Simulation summary

At the r²SCAN level, ZrGe5O3 (P31m) shows a DOS within ~0.2 eV of E_F of 0.384 states/eV per atom. At the r²SCAN+SOC level, BaScAu2Ga2 (P-3m1) shows a DOS within ~0.2 eV of E_F of 0.483 states/eV per atom. At the r²SCAN+rVV10 level, InRu3Zr2 (P4/mmm) shows a DOS within ~0.2 eV of E_F of 0.374 states/eV per atom. According to rev-vdW-DF2, elemental manganese (Mn) (R-3m) (under an applied pressure of 15 GPa) has a DOS within ~0.2 eV of E_F of 1.360 states/eV per atom and a mean Fermi velocity ⟨v_F⟩ of 3.069 10⁵ m/s.